First-principles data

Task: estimate the Stillinger-Weber (force field) result for ordered HgS0.5Se0.5 [P3m1] (-1.5% biaxial strain in the (0001) plane) (remark: without LO-TO splitting).
Answer: ω_max(Γ) 343 1/cm

Task: estimate the DFT (PBEsol) result for AuSbSe2 [P3m1].
Answer: volume 29 A^3/atom